First-principles data

Within r2SCAN+rVV10, wurtzite AlN with Zn on 8.33% of the cation sites and Si on 8.33% of the cation sites ((0001) film at +2% biaxial strain, one quasi-random Al40Zn4Si4N48 cell) is found to have a mean Bader charge on Al atoms of 2.50 e, a mean Bader charge on Zn atoms of 1.10 e, a mean Bader charge on Si atoms of 3.13 e and a mean Bader charge on N atoms of -2.43 e.